When Sr2CN2O [#166] is calculated with DFT (PBEsol), the static permittivity is 12.1. When Ru2GaGe [Fm-3m] is calculated with DFT (PBEsol), the energy of formation is -0.33 eV/atom.